Simulation summary

GGA-PBEsol predicts that the (111) facet of L12 Fe3Ge (slab thickness = 6.2 Å) (remark: doubtful) has a density of states within about 0.2 eV of the Fermi level of 0.651 states/eV per atom and a spin polarisation near the Fermi level of -41.91 %.
HSE06@PBE gives a (010)-oriented film of ZrSiN2F2 (thickness ≈ 7 Å, indices referred to the ordered cell, Br substituted for the outermost F) an ionization potential of 6.6 eV.
r²SCAN gives a 2D slab of hexagonal BN (#187) (4-layer stack) (remark: doubtful: it includes the strain energy of another functional's geometry) a cleavage energy of 0.1 J/m².
GGA-PBEsol predicts that orthorhombic In4PSbAs2 (#25) (remark: doubtful) has an elastic Debye temperature of 235.1 K.
HSE06+D3(BJ) predicts that Ge substituting for In in a sheet of InSe (1 in 24) has a largest spin moment on one atom of 0.108 μB.
GGA-PBEsol gives neutral V_Ta (next to 5 Al, 7 Cu and 4 Ta) in orthorhombic AlCuTa (#38) (periodic cell with 36 atoms) a density of states within about 0.4 eV of the Fermi level of 0.549 states/eV per atom.
rSCAN gives a neutral B-on-P antisite in wurtzite BP (P63mc) (36-atom cell) (remark: doubtful) a net spin moment of the cell of 0.241 μB and a largest spin moment on one atom of 0.029 μB.
optB86b-vdW predicts that a sheet of C (R-3m) (4 layers) has a cleavage energy of 0.5 J/m².
LDA gives a 2D slab of orthorhombic Sn3PbO4 (#25) (1L) (remark: doubtful) an ionization potential of 5.6 eV.
optB86b-vdW gives a (110) film of NiFe (about 9 Å thick ({100} on the underlying cubic axes), with Ru for the outermost Fe) a work function of 5.0 eV.
GGA-PBE predicts that monoclinic Co2ZrHfMg3Ba2 (#6) has a mean distance from Zr to its 2 nearest neighbours of 2.495 Å and a mean distance from Hf to its 2 nearest neighbours of 2.487 Å.
LDA gives monoclinic Al3Sc2YN6 (#8) (remark: doubtful: it includes the strain energy of another functional's geometry) an energy of mixing from YSc5N6 and YAl5N6 in the C2/m structure of 112.1 meV/atom.